{"compound": "AlLaN2", "space_group": "I-42d, No. 122", "method": "DFT (r2SCAN)", "hydrostatic piezoelectric coefficient [pC/N]": 0.0, "largest piezoelectric shear coefficient [pC/N]": 29.5, "largest coupling of a shear thickness vibration [%]": 5.8, "sensing figure of a clamped film [GV/m]": 6.6}
{"compound": "GaMgBaNaS4", "space_group": "I-4, No. 82", "method": "DFT (r2SCAN)", "hydrostatic piezoelectric coefficient [pC/N]": 0.0, "largest piezoelectric shear coefficient [pC/N]": 53.4, "largest coupling of a shear thickness vibration [%]": 13.8}
{"compound": "zinc metasilicate (ZnSiO3)", "space_group": "P21, No. 4", "method": "DFT (r2SCAN)", "hydrostatic piezoelectric coefficient [pC/N]": 1.6, "least principal strain coefficient in a field along the polar axis [pC/N]": -4.9, "largest piezoelectric shear coefficient [pC/N]": 11.2, "largest coupling of a shear thickness vibration [%]": 7.8, "sensing figure of a clamped film [GV/m]": 10.1}
{"compound": "WHfMgO6", "space_group": "R3, No. 146", "method": "DFT (r2SCAN)", "hydrostatic piezoelectric coefficient [pC/N]": 3.5, "least principal strain coefficient in a field along the polar axis [pC/N]": -0.5, "largest piezoelectric shear coefficient [pC/N]": 29.8, "largest coupling of a shear thickness vibration [%]": 23.2}
{"compound": "ordered K0.25Na2.75AlF6", "space_group": "P1, No. 1", "method": "DFT (r2SCAN)", "hydrostatic piezoelectric coefficient [pC/N]": 0.3, "largest piezoelectric shear coefficient [pC/N]": 2.7, "largest coupling of a shear thickness vibration [%]": 0.3}
{"compound": "TaGa2LiN4", "space_group": "Pc, No. 7", "method": "DFT (r2SCAN)", "hydrostatic piezoelectric coefficient [pC/N]": 1.4, "largest piezoelectric shear coefficient [pC/N]": 7.0, "largest coupling of a shear thickness vibration [%]": 3.6}
{"compound": "TaAlMg2N4", "space_group": "Pc, No. 7", "method": "DFT (r2SCAN)", "hydrostatic piezoelectric coefficient [pC/N]": 3.9, "largest piezoelectric shear coefficient [pC/N]": 15.9, "largest coupling of a shear thickness vibration [%]": 14.0, "sensing figure of a clamped film [GV/m]": 12.9}
{"compound": "AlScCTe", "space_group": "Pna21, No. 33", "method": "DFT (r2SCAN)", "hydrostatic piezoelectric coefficient [pC/N]": 8.7, "least principal strain coefficient in a field along the polar axis [pC/N]": -9.0, "largest piezoelectric shear coefficient [pC/N]": 20.1, "largest coupling of a shear thickness vibration [%]": 3.1}
{"compound": "Zn(OH)2·H2O", "space_group": "P1", "method": "DFT (r2SCAN)", "hydrostatic piezoelectric coefficient [pC/N]": 13.1, "largest piezoelectric shear coefficient [pC/N]": 17.4, "largest coupling of a shear thickness vibration [%]": 6.2}
{"compound": "wurtzite MgO", "space_group": "P63mc", "method": "DFT (r2SCAN)", "hydrostatic piezoelectric coefficient [pC/N]": 10.3, "least principal strain coefficient in a field along the polar axis [pC/N]": -15.9, "largest piezoelectric shear coefficient [pC/N]": 45.8, "largest coupling of a shear thickness vibration [%]": 45.2, "sensing figure of a clamped film [GV/m]": 25.4}
{"compound": "ScAl2N3", "space_group": "Pmn21", "method": "DFT (r2SCAN)", "hydrostatic piezoelectric coefficient [pC/N]": 6.7, "least principal strain coefficient in a field along the polar axis [pC/N]": -6.7, "largest piezoelectric shear coefficient [pC/N]": 19.9, "largest coupling of a shear thickness vibration [%]": 19.3}
{"compound": "tetragonal lead(II) titanate", "method": "DFT (r2SCAN)", "hydrostatic piezoelectric coefficient [pC/N]": 72.1, "least principal strain coefficient in a field along the polar axis [pC/N]": -16.6, "largest piezoelectric shear coefficient [pC/N]": 86.2, "largest coupling of a shear thickness vibration [%]": 29.4}
{"compound": "LiAl4O5(OH)3", "space_group": "Pm", "method": "DFT (r2SCAN)", "hydrostatic piezoelectric coefficient [pC/N]": 3.1, "largest piezoelectric shear coefficient [pC/N]": 5.9, "largest coupling of a shear thickness vibration [%]": 4.5}
{"compound": "sodium trichlorostannate (NaSnCl3)", "space_group": "R3c, No. 161", "method": "r²SCAN+rVV10", "hydrostatic piezoelectric coefficient [pC/N]": 59.4, "least principal strain coefficient in a field along the polar axis [pC/N]": 15.0, "largest coupling of a shear thickness vibration [%]": 38.3}
{"compound": "Zn3BaS4", "space_group": "I-42m, No. 121", "method": "DFT (r2SCAN)", "hydrostatic piezoelectric coefficient [pC/N]": 0.0, "largest piezoelectric shear coefficient [pC/N]": 12.9, "largest coupling of a shear thickness vibration [%]": 3.4, "sensing figure of a clamped film [GV/m]": 2.8}
{"compound": "rhombohedral bismuth iron oxide", "space_group": "R3c, No. 161", "method": "PBEsol+U", "hydrostatic piezoelectric coefficient [pC/N]": 22.5, "least principal strain coefficient in a field along the polar axis [pC/N]": 3.3, "largest piezoelectric shear coefficient [pC/N]": 91.0, "largest coupling of a shear thickness vibration [%]": 31.6}
{"compound": "NaSnN", "space_group": "P63mc", "method": "r²SCAN+rVV10", "hydrostatic piezoelectric coefficient [pC/N]": 3.8, "least principal strain coefficient in a field along the polar axis [pC/N]": 0.4, "largest piezoelectric shear coefficient [pC/N]": 101.1, "largest coupling of a shear thickness vibration [%]": 32.0}
{"compound": "NaSrCdAlS4", "space_group": "Pc", "method": "DFT (r2SCAN)", "hydrostatic piezoelectric coefficient [pC/N]": 18.9, "largest piezoelectric shear coefficient [pC/N]": 38.7, "largest coupling of a shear thickness vibration [%]": 20.9}
{"compound": "NaLi2PO4", "space_group": "Pmn21", "method": "DFT (r2SCAN)", "hydrostatic piezoelectric coefficient [pC/N]": 2.3, "least principal strain coefficient in a field along the polar axis [pC/N]": -5.8, "largest piezoelectric shear coefficient [pC/N]": 14.3, "largest coupling of a shear thickness vibration [%]": 8.7}
{"compound": "Hf3GeO8", "space_group": "I-42m, No. 121", "method": "DFT (r2SCAN)", "hydrostatic piezoelectric coefficient [pC/N]": 0.0, "largest piezoelectric shear coefficient [pC/N]": 165.2, "largest coupling of a shear thickness vibration [%]": 66.1}
{"compound": "GaScO3", "space_group": "R3c, No. 161", "method": "DFT (r2SCAN)", "hydrostatic piezoelectric coefficient [pC/N]": 7.5, "least principal strain coefficient in a field along the polar axis [pC/N]": 0.5, "largest piezoelectric shear coefficient [pC/N]": 6.6, "largest coupling of a shear thickness vibration [%]": 2.0}
{"compound": "NbCsO2F2", "space_group": "Pc, No. 7", "method": "DFT (r2SCAN)", "hydrostatic piezoelectric coefficient [pC/N]": 18.9, "largest piezoelectric shear coefficient [pC/N]": 239.0, "largest coupling of a shear thickness vibration [%]": 80.0}
{"compound": "lithium metavanadate (LiVO3)", "space_group": "R3c, No. 161", "method": "DFT (r2SCAN)", "hydrostatic piezoelectric coefficient [pC/N]": 8.9, "least principal strain coefficient in a field along the polar axis [pC/N]": 0.2, "largest piezoelectric shear coefficient [pC/N]": 190.4, "largest coupling of a shear thickness vibration [%]": 71.9}
{"compound": "Ti2Sc6O13", "space_group": "Amm2, No. 38", "method": "DFT (r2SCAN)", "hydrostatic piezoelectric coefficient [pC/N]": 2.2, "least principal strain coefficient in a field along the polar axis [pC/N]": -0.1, "largest piezoelectric shear coefficient [pC/N]": 8.3, "largest coupling of a shear thickness vibration [%]": 1.0}
{"compound": "YAl2N3", "space_group": "Cmc21", "method": "DFT (r2SCAN)", "hydrostatic piezoelectric coefficient [pC/N]": 0.1, "least principal strain coefficient in a field along the polar axis [pC/N]": -4.7, "largest piezoelectric shear coefficient [pC/N]": 11.7, "largest coupling of a shear thickness vibration [%]": 9.2}
{"compound": "low quartz (silicon(IV) oxide)", "method": "DFT (r2SCAN)", "hydrostatic piezoelectric coefficient [pC/N]": 0.0, "largest piezoelectric shear coefficient [pC/N]": 4.7, "largest coupling of a shear thickness vibration [%]": 1.9}
{"compound": "MoBa2O5", "space_group": "I4cm, No. 108", "method": "DFT (r2SCAN)", "hydrostatic piezoelectric coefficient [pC/N]": 36.3, "least principal strain coefficient in a field along the polar axis [pC/N]": 7.8, "largest piezoelectric shear coefficient [pC/N]": 52.4, "largest coupling of a shear thickness vibration [%]": 20.8}
{"compound": "N-phase sodium metaniobate", "method": "DFT (r2SCAN)", "hydrostatic piezoelectric coefficient [pC/N]": 13.9, "least principal strain coefficient in a field along the polar axis [pC/N]": -0.9, "largest piezoelectric shear coefficient [pC/N]": 172.4, "largest coupling of a shear thickness vibration [%]": 65.2}
{"compound": "ordered Ga0.75Al0.25N", "space_group": "Cm, No. 8", "method": "DFT (r2SCAN)", "hydrostatic piezoelectric coefficient [pC/N]": 0.0, "largest piezoelectric shear coefficient [pC/N]": 4.1, "largest coupling of a shear thickness vibration [%]": 2.6}
{"compound": "BaSeO3", "space_group": "R3m", "method": "DFT (r2SCAN)", "hydrostatic piezoelectric coefficient [pC/N]": 68.3, "least principal strain coefficient in a field along the polar axis [pC/N]": -21.8, "largest piezoelectric shear coefficient [pC/N]": 104.5, "largest coupling of a shear thickness vibration [%]": 32.4}
{"compound": "MgTeS3", "space_group": "P63, No. 173", "method": "r²SCAN+rVV10", "hydrostatic piezoelectric coefficient [pC/N]": 19.8, "least principal strain coefficient in a field along the polar axis [pC/N]": 1.6, "largest piezoelectric shear coefficient [pC/N]": 19.6, "largest coupling of a shear thickness vibration [%]": 6.0}
{"compound": "zinc orthosilicate (Zn2SiO4)", "space_group": "Pc, No. 7", "method": "DFT (r2SCAN)", "hydrostatic piezoelectric coefficient [pC/N]": 1.2, "largest piezoelectric shear coefficient [pC/N]": 13.9, "largest coupling of a shear thickness vibration [%]": 8.5}